First-principles data

* Ag1 Ce1 Si2 [Cmcm], (0 0 1) surface plane, film thickness 6.2 Å: DFT-HSE06 (remark: doubtful) work function 3.86 eV
* Al2 C1 Y6 [Fm-3m], (1 1 1) surface plane, film thickness 5.5 Å: HISS work function 3.75 eV
* In1 N1 Sr1, (100) film, thickness ≈ 10 Å, indices referred to the ordered cell, Tl substituted for the outermost In: rev-vdW-DF2 work function 3.43 eV
* Al1 Co1 Cu6 [R-3m], (11-20) surface plane, film thickness 8.0 Å: DFT-PBEsol work function 4.87 eV
* Ca2 Ge1 Pt2 [Fdd2], (1 0 0) surface plane, film thickness 7.3 Å: DFT-PBEsol work function 3.58 eV
* 4H-Ag [P63/mmc], (11-20) surface, 7.2 Å film: HSE03 (remark: doubtful) work function 4.05 eV [measured: Ag (Fm-3m): work function 4.7 eV (mean of literature values)]
* As1 Ir1 Sb1 [P2₁/c], (0 1 0) surface plane, film thickness 9.5 Å: DFT-r2SCAN work function 4.88 eV
* Ga10 Pd1 Sr2 [I4/mmm], (1 0 1) surface plane, film thickness 4.3 Å: vdW-DF2 work function 3.72 eV
* La4YGa5 [P4/mmm], (101) surface, 3.6 Å film: DFT-r2SCAN work function 3.05 eV
* Ni1 P1 Rh1 [P4/nmm], (1 0 0) surface plane, film thickness 5.2 Å: DFT-PBEsol work function 5.07 eV
* Mn1 Si1 Sr1, (100) film, ca. 10 Å thick, in the ordered crystal's own setting: HSE12 (remark: doubtful) work function 3.04 eV
* Al5 Ni2 Zr1 [I4/mmm], (1 0 0) surface plane, film thickness 10.0 Å: DFT-r2SCAN work function 4.42 eV
* Ba2 La1 Rh1 [P4/nmm], (1 0 1) surface plane, film thickness 8.0 Å: DFT-r2SCAN work function 2.37 eV
* Cu1 Pt4 Sn1 [C2/m], (1 0 0) surface plane, film thickness 8.8 Å: DFT-r2SCAN work function 5.11 eV
* Ta2Nb [P-3m1], (10-10) surface, 12.0 Å film: WC work function 3.98 eV
* Ag1 Au1 Pd1 Sn1 [F-43m], (1 1 0) surface plane, film thickness 13.8 Å: DFT-HSE06 (remark: doubtful) work function 4.51 eV